Simulation summary

1. GaMg4NbO8 in F-43m, #216: GGA-PBEsol heat of formation -2.7 eV atom⁻¹
2. AgZnAsO4 in I-4: GGA-PBEsol bulk modulus 48 GPa
3. AlTi3 in I4/mmm, #139, on the lattice of Ti3In: HSE DOS within ~0.2 eV of EF 0.634 states/eV per atom, mean carrier speed at the Fermi energy 3.384 10⁵ m/s
4. Hg3SSeTe in P3m1, #156: B1WC calculated E_gap 0.0 eV
5. Al2La2Y in Cmmm, #65: PET-MAD-S 1.6 (machine-learned potential) (remark: doubtful: it relaxed to a cell whose proportions differ from the given one's by over 8%) heat of formation -0.3 eV atom⁻¹
6. Sn2Si2Ge in R3m: optB88-vdW cell volume per atom 27 Å³ per atom
7. Cs3Po2S2Ta in Fmm2, #42: mBEEF heat of formation -1.1 eV atom⁻¹
8. Ni4CuAl3 in P4/mmm: r²SCAN ρab (phonon-limited, 300 K) 6.593 μΩ-cm, phonon contribution to the c-axis resistivity at 300 K 7.807 μΩ-cm, electron-phonon coupling constant λ 0.221, electron MFP at 300 K 15.59 nm
9. CdMg3S2Te2 in Pm: GGA-PBEsol calculated E_gap 0.9 eV
10. Ga4HgP4Se in R3m, #160: r²SCAN (remark: without LO-TO splitting) highest-frequency Γ mode without LO–TO splitting 378 cm⁻¹
11. Cd3Zn2SeTe4 in I-4m2: r²SCAN heat of formation -0.6 eV atom⁻¹
12. MoNb4Si in Cmmm, #65: GGA-PBEsol longitudinal sound speed in the polycrystalline material 5.626 km s⁻¹, isotropic aggregate VS 2.462 km s⁻¹, Debye temperature from elastic wave velocities 326.3 K